Computed values

According to r2SCAN, AsBi4Ga2In3 (space group Imm2) has a density of states within about 0.2 eV of the Fermi level of 0.057 states/eV per atom.